r2SCAN+rVV10 predicts that a 4-atom Fe cluster on the bare, p(2×2)-reconstructed Si(100) surface with buckled dimers (most stable structure located, not reacted with the substrate) (remark: this method missed its lab check; an atom lies within the surface; may include a change of the surface itself; the lowest form lies wholly beneath the top layer; includes a change of depth between the clusters; the intact adatom is only metastable; rests on an intact structure that is metastable against reacting with the surface; its magnetic state differs between methods; the flat form isn't level) has a binding energy of one atom to the rest of the adsorbed cluster, relative to an isolated adatom (positive if bound) of 0.57 eV.
rev-vdW-DF2 gives a cluster of 6 Mn atoms on a MoTe2 monolayer (most stable structure located, not reacted with the substrate) (remark: the same calculation in r2SCAN+rVV10 missed its lab check; an atom lies within the surface; includes the cost of raising sunken adatoms to the surface; rests on an intact structure that is metastable against reacting with the surface; the program warned about an electronic state; its magnetic state differs between methods) a binding energy of one atom to the rest of the adsorbed cluster, relative to an isolated adatom (positive if bound) of -0.92 eV.
r2SCAN+rVV10 gives a 4-atom Ag cluster on the bare InP(110) surface (most stable structure located, not reacted with the substrate) (remark: this method missed its lab check; an atom lies within the surface; includes a change of depth between the clusters) a binding energy of one atom to the rest of the adsorbed cluster, relative to an isolated adatom (positive if bound) of 0.90 eV and a ΔE of fission into supported clusters of size 2 and 2 of 0.10 eV.
rev-vdW-DF2 predicts that an adsorbed 5-atom Pd cluster on hydroxylated monoclinic-phase HfO2(-111) carrying 2.3 terminal and 2.3 bridging OH per nm² (most stable structure located, not reacted with the substrate) (remark: the same calculation in r2SCAN+rVV10 missed its lab check; may include a change of the surface itself; a cluster changed between flat and heaped in this method) has a binding energy of one atom to the rest of the adsorbed cluster, relative to an isolated adatom (positive if bound) of 0.39 eV.